Cs<sub>2</sub>YScS<sub>4</sub> in P-3m1; GGA-PBEsol; total (electronic + ionic) dielectric constant 14.2
Cu<sub>3</sub>NO<sub>3</sub>Se in R3c; GGA-PBEsol (remark: doubtful); total (electronic + ionic) dielectric constant 12.5
LaHfPO<sub>6</sub> in P312; GGA-PBEsol; total (electronic + ionic) dielectric constant 19.1
C4Br2F6Te in C2/c; r2SCAN+D4; total (electronic + ionic) dielectric constant 4.8
ordered Mg<sub>0.5</sub>Cd<sub>0.25</sub>Zn<sub>0.25</sub>S in P3m1; GGA-PBEsol; total (electronic + ionic) dielectric constant 8.0
PbSi<sub>4</sub>O<sub>9</sub> in C2; GGA-PBEsol; total (electronic + ionic) dielectric constant 12.9
Cs<sub>2</sub>PtF<sub>6</sub> (cesium hexafluoroplatinate(IV)) in Fm-3m, on the lattice of Cs2NiF6; GGA-PBEsol; total (electronic + ionic) dielectric constant 5.0
Ag3TlHfS4 in P-43m; GGA-PBEsol; total (electronic + ionic) dielectric constant 8.3